First-principles data

Y3Pd4In2 (space group C2/m) was studied in DFT-r2SCAN, where its resistivity times mean free path along worst axis equals 27.7 ×10⁻¹⁶ Ω m².
Hf6ZnIn5 (space group Cmmm) was studied in DFT-r2SCAN, where its resistivity times mean free path along worst axis equals 18.6 ×10⁻¹⁶ Ω m².
Sn2SbTe (space group I4_1/amd) was studied in r²SCAN+rVV10, where its resistivity times mean free path along worst axis equals 22.7 ×10⁻¹⁶ Ω m².
Within DFT-r2SCAN, La3Ni4Al2 (space group C2/m) is found to have a resistivity times mean free path along worst axis of 24.6 ×10⁻¹⁶ Ω m².